{"compound": "amorphous SiO₂ surface with an OH density of 4.1 nm⁻²", "system": "SiH2I2 adsorbed, lateral cell area: 1.45 nm²", "method": "transition-state theory on ωB97M-V//r2SCAN+rVV10", "remark": "not checked against measurements; one patch of a glass that a learned potential made; the slab has a lower form", "activation energy of non-dissociative desorption at 250 °C (Arrhenius) [eV]": 0.64, "lg(k_des/s⁻¹), molecular desorption, T = 150 °C": 9.1, "lg(k_des/s⁻¹), molecular desorption, T = 250 °C": 10.6, "lg(k_des/s⁻¹), molecular desorption, T = 350 °C": 11.5, "lg(k_des/s⁻¹), molecular desorption, T = 450 °C": 12.2}
{"compound": "amorphous In-Ga-Zn-O (In:Ga:Zn = 2:3:1)", "system": "O atom (bonded to 2 Ga; to 2 Ga and 1 Zn without the defect; 2.51 Å from the defect) at an O vacancy holding two H (charge 0; as two H on metals; the missing O was bonded to 1 In and 2 Ga; nearest metals Ga at 1.8 Å, In at 2.1 Å, Ga at 2.5 Å, Zn at 3.3 Å and Ga at 3.4 Å)", "method": "r²SCAN", "remark": "such values missed their lab check; a learned potential made the glass", "C_Q (e²qQ/h) of ¹⁷O [MHz]": 4.78, "electric field gradient asymmetry parameter": 0.75}
{"compound": "am-InGaZnO₄", "system": "O atom (bonded to 1 In and 2 Ga; 3.46 Å from the defect) at interstitial H (charge -1; as H on metal; nearest metals Zn at 1.7 Å, Ga at 1.9 Å, In at 3.0 Å, In at 3.3 Å and Zn at 3.4 Å)", "method": "r²SCAN", "remark": "such values missed their lab check; a learned potential made the glass; usually not the lowest form at this charge", "C_Q (e²qQ/h) of ¹⁷O [MHz]": 4.61, "electric field gradient asymmetry parameter": 0.58}
{"compound": "gas-phase dissociation InCl3(PMe3)⁻ → InCl3⁻ + PMe3", "method": "ωB97M-V//ωB97X-D3(BJ)", "remark": "not checked against measurements", "D(0 K) [eV]": 0.39}
{"compound": "HfO₂ in non-crystalline form", "system": "one Kr atom, one amorphous cell, at its Hf6O6 ring bottleneck, nearest atom 0.78 Å from the center in the gas-free matrix, minimum penetrant–matrix distance Kr–O 2.44 Å", "method": "transition-state theory on r2SCAN+rVV10", "remark": "not checked against measurements; a learned potential made the glass; bonds of the glass change; a lower path may be missing; uncertain by an order of magnitude or more; a real film may be far more permeable", "log10 P at 25 °C for that cell (dilute-gas permeability P in mol/(m·s·Pa))": -121.6, "log10 P at 200 °C for that cell (dilute-gas permeability P in mol/(m·s·Pa))": -82.1, "log10 P at 400 °C for that cell (dilute-gas permeability P in mol/(m·s·Pa))": -62.0}
{"compound": "isolated neutral Cl–Lu diatomic system", "system": "lowest state found, V(r)/(Z_1Z_2e²/4πε_0r)", "method": "scalar-relativistic r2SCAN", "remark": "not checked against measurements", "φ(r = 0.3 Å)": 0.122, "φ(r = 0.35 Å)": 0.0951, "φ(r = 0.4 Å)": 0.0752, "φ(r = 0.45 Å)": 0.0598, "φ(r = 0.5 Å)": 0.0475, "φ(r = 0.6 Å)": 0.0309}
{"compound": "Si", "system": "complex of a substitutional carbon impurity and the oxygen interstitial, charge 0, Cs symmetry, local vibrational mode: the 4th highest of 5", "method": "r²SCAN", "kinetic energy fraction of the mode localized on a Si neighbor at 1.63 Å from the defect O": 0.38, "kinetic energy fraction of the mode localized on a Si neighbor at 1.61 Å from the defect O": 0.31, "proportion of the vibrational mode's kinetic energy localised on the carbon of the defect": 0.20, "kinetic energy fraction of the mode localized on a Si neighbor at 1.97 Å from the defect C": 0.05, "proportion of the vibrational mode's kinetic energy localised on the oxygen of the defect": 0.02}
{"compound": "Ge in place of one Si atom 4.5 Å below the Si-terminated hexagonal MoSi2(10-11) surface", "method": "rev-vdW-DF2", "remark": "this method missed its lab check on pure metals", "substitutional energy of Ge at the Si site (μ_Ge and μ_Si from the pure solids) [eV]": 0.63}
{"compound": "one rhenium atom on an unsupported, defect-free monolayer of InSe", "method": "r2SCAN+rVV10", "remark": "this method missed its lab check; a second code binds it more weakly", "depth of the deepest binding site below the free-atom energy (positive if bound) [eV]": 3.73}
{"compound": "HCl/α-Al₂O₃(0001) adsorption system (15.3 molecules nm⁻², initially clean surface)", "system": "removal of one surface atom as H2O(g), lateral cell area of 1.37 nm²", "method": "HSE06//r2SCAN+rVV10", "remark": "not checked against measurements; a rebuilt layer, which a real surface needn't reach; an upper bound", "lowest-energy removal cost among the sites examined, any ligands taken off the surface [eV]": 1.39}
{"compound": "gas-phase reaction Si(CH3)3(OC(CF3)(CHC(CF3)(O))) → Si(CH3)3(OC(CF3)(CHCO)) + CF3", "method": "a collision-limit estimate on ωB97M-V//PBE0-D3(BJ) with Lindemann falloff", "remark": "not checked against measurements", "log10(k_max / s⁻¹) at 300 °C in 100 Pa N₂, with k_max an upper bound on the rate constant": -10.8}
{"compound": "atomic H on the stepped Mo(321) surface", "system": "hydrogen coverage of 1.8 nm⁻², most stable position", "method": "RPBE on rescaled rev-vdW-DF2 geometries", "remark": "the same calculation in rev-vdW-DF2 missed its lab check on pure metals", "H binding energy on the surface relative to half a gas-phase H₂ molecule (negative if exothermic) [eV]": -0.66}
{"compound": "gaseous Si(O)HMe⁺", "system": "doublet, cation of: hydrido(methyl)oxosilicon", "method": "ωB97X-D3(BJ)", "remark": "the ion is at best metastable", "Hirshfeld spin population on the terminal H atom bonded to the central Si": 0.03, "methyl Hirshfeld spin population": 0.04}
{"compound": "the aqueous reaction HCl + Zn(OH)(OSn(OH)3)(H2O)2 → Sn(OH)4 + ZnCl(OH)(H2O)2", "system": "undissociated molecules at 1 mol/L in pure water, no explicit solvent", "method": "PBE0-D3(BJ)/SMD//B3LYP-D4", "remark": "checked against only a few measurements", "ΔG of reaction (25 °C) [kJ/mol]": -107.2}
{"compound": "amorphous In-Ga-Zn-O (In:Ga:Zn = 2:1:1)", "system": "O atom (bonded to 2 In and 1 Zn at 1.93 to 2.21 Å), non-defective cell, melt-quench realization 3", "method": "r²SCAN", "remark": "such values missed their lab check; a learned potential made the glass", "C_Q (e²qQ/h) of ¹⁷O [MHz]": 1.87, "electric field gradient asymmetry parameter": 0.64}
{"compound": "one Sb atom on unsupported monolayer h-BN with a four-atom pore (one N and its three neighbours missing)", "method": "HSE06+rVV10 on r2SCAN+rVV10 geometries", "remark": "the same calculation in r2SCAN+rVV10 missed its lab check; the top is a crossing of two electronic states", "energy of the transition state for crossing the sheet, with the free atom as zero [eV]": -6.90, "energy at the top of the pass-through path measured from the adatom state on the pristine monolayer [eV]": -6.72}
{"compound": "ordered Ga₀.₁₂₅Al₀.₈₇₅N", "space_group": "Cm", "system": "substitutional iron on the aluminum site, ordered compound, not a random alloy, Wyckoff site 2a, 4 × N at d_avg = 1.90 Å", "method": "r2SCAN with HSE06 band edges", "remark": "less sure for a partly filled d or f shell; the host's gap may be too narrow; this method missed its lab check", "(1+/0) CTL above the VBM [eV]": 0.88, "(1+/0) CTL below the CBM [eV]": 4.34, "(0/1-) CTL above the VBM [eV]": 3.62, "(0/1-) CTL below the CBM [eV]": 1.61}
{"compound": "substitutional S on Al sites at the NiAl(110)/TaN(0001) interface (WC-type TaN, Ta-terminated)", "system": "minimum-energy site, areal solute density 1/1.51 nm⁻², commensurate 13:20 surface cells, θ = 16.1°, ε(TaN) = 1.5%, -0.6%", "method": "r²SCAN", "remark": "an idealized interface, with no sites tried inside the TaN", "r_min(S–Ni) measured from the solute [Å]": 2.17, "r_min(S–Ta) measured from the solute [Å]": 2.50, "r_min(S–Al) measured from the solute [Å]": 2.73, "Bader partial charge of the S impurity atom [e]": -0.98, "atomic volume of the S solute (Voronoi) [Å3]": 10.5}
{"compound": "amorphous In-Ga-Zn oxide (In:Ga:Zn = 2:1:2)", "system": "O atom (bonded to 2 In and 1 Zn; 3.37 Å from the defect) at an O vacancy (charge 0; the missing O was bonded to 3 In; nearest metals In at 1.8 Å, In at 1.9 Å, In at 2.5 Å, In at 3.2 Å and Zn at 3.5 Å)", "method": "LAK on r2SCAN geometries", "remark": "such values missed their lab check; a learned potential made the glass", "C_Q (e²qQ/h) of ¹⁷O [MHz]": -2.88}
{"compound": "the gas-phase dissociative electron attachment e⁻ + tBuNHNH2 → CH3C(CH2)(CH3)NHNH2⁻ + H", "system": "parent molecule: tert-butylhydrazine", "method": "r2SCAN-D4//ωB97X-D3(BJ)", "remark": "not checked against measurements", "thermodynamic threshold (T = 0 K) [eV]": 3.61}
{"compound": "zincblende AlN with 33.3% Cr cation substitution", "system": "0 GPa, Al₃₂Cr₁₆N₄₈ quasirandom supercell, single configuration", "method": "PBEsol", "remark": "not checked against measurements; an electronic state is unsure", "lattice parameter a [Å]": 4.387}
{"compound": "interstitial O in non-crystalline In-Ga oxide of metal ratio In:Ga = 3:1", "system": "charge -2, as an oxide ion, with O bonded to Ga at 1.88 Å, Ga at 1.88 Å, In at 2.07 Å", "method": "r²SCAN", "remark": "a learned potential made the glass", "harmonic wavenumber of the highest localised defect vibration (host immobilised) [cm⁻¹]": 666, "net atomic charge of that O from Bader analysis [e]": -1.31}
{"compound": "GaN", "system": "complex of the gallium vacancy and the nitrogen vacancy, charge -1, spin 1/2, about C1 symmetry, nucleus: Ga with 4 N at 1.85 to 1.98 Å, 3.87 Å from the atom with the most spin", "method": "HSE06", "⁶⁹Ga quadrupolar coupling constant CQ [MHz]": -28.4, "asymmetry parameter η": 0.10, "net unpaired spin inside the atomic Voronoi polyhedron [electrons]": -0.001, "PAW-sphere p spin population of the atom [electrons]": -0.001}
{"compound": "NaLuPd₆O₈", "space_group": "Pm3̄", "system": "r2SCAN-relaxed structure", "method": "LAK", "remark": "it has a gap, or nearly one, in some functional, so may be no metal", "⟨vF⟩ [×10⁵ m/s]": 1.88}
{"compound": "beta-Si₃N₄", "system": "complex of substitutional oxygen on the nitrogen site and substitutional phosphorus on the silicon site, charge +1, spin 1/2, on the N site with 3 Si at a mean 1.73 Å, about Cs symmetry, nucleus: Si with 4 N at 1.72 to 1.78 Å, 3.07 Å from the atom with the most spin, mean of 2 alike", "method": "HSE06", "remark": "this charge is never the stable one; the isotropic part lacks core polarization", "isotropic HFCC of ²⁹Si [MHz]": -6.08, "A_dip(²⁹Si) (A∥ = A_iso + 2A_dip) [MHz]": -1.11}
{"compound": "PH₃ on the Si-terminated (110) surface of Mo₃Si", "method": "optB88-vdW//rev-vdW-DF2", "remark": "the same calculation in rev-vdW-DF2 missed its lab check on binding energies", "ΔG_ads (harmonic approximation, 200 °C, 10 Pa) [eV]": -0.08, "ΔG_ads (harmonic approximation, 300 °C, 10 Pa) [eV]": 0.15, "ΔG_ads (harmonic approximation, 400 °C, 10 Pa) [eV]": 0.39}
{"compound": "Br⁻ production by DEA to gas-phase MoBr(CO) with Mo(CO) as the neutral fragment", "method": "r2SCAN-D4//ωB97X-D3(BJ)", "remark": "not checked against measurements", "thermodynamic threshold (T = 0 K) [eV]": 0.89}
{"compound": "anti-aligned PtS₂ bilayer in the AbC AcB registry", "system": "8 GPa out-of-plane compression, bottom-to-top site notation, anions capitalized", "method": "rev-vdW-DF2", "remark": "not checked against measurements; sensitive to the choice of valence shells", "interlayer distance between facing atomic planes [Å]": 2.278}
{"compound": "bare Ru(0001)", "system": "reaction HfCl4 → HfCl3* + Cl* at a full inhibitor layer of butanoic acid (bound by nPrCOOH → C4H7O2* + ½ H2; 6.3 per nm²), 1.57 nm² cell, gas at 10 Pa", "method": "transition-state theory on r2SCAN+rVV10", "remark": "not checked against measurements; from a constrained structure, not a true saddle; the final products' energy is unknown; the inhibitors move aside, over an unknown barrier; with estimated vibrations", "log₁₀ of the net reaction rate per surface site (s⁻¹) at 150 °C, side reactions ignored": -32.2, "log₁₀ of the net reaction rate per surface site (s⁻¹) at 250 °C, side reactions ignored": -26.2, "log₁₀ of the net reaction rate per surface site (s⁻¹) at 350 °C, side reactions ignored": -22.1}
{"compound": "gaseous P(OEt)3", "system": "name: triethoxyphosphine", "method": "ωB97M-V without VV10//ωB97X-D3(BJ)", "permanent dipole moment [D]": 1.51}
{"compound": "the gas-phase dissociative ionization e⁻ + SbH2(SMe) → SbH(SMe)⁺ + H + 2 e⁻", "method": "ωB97M-V//ωB97X-D3(BJ)", "remark": "not checked against measurements", "thermodynamic threshold (T = 0 K) [eV]": 10.10}
{"compound": "Cl substituting for Al at the (101)[010] symmetric tilt grain boundary in θ-CuAl₂", "system": "solute coverage of 1.08 nm⁻²", "method": "PBEsol", "remark": "not checked against measurements; a lower structure of the clean boundary exists", "lowest segregation energy relative to the same kind of site in bulk CuAl₂ (negative if bound) [eV]": -1.05}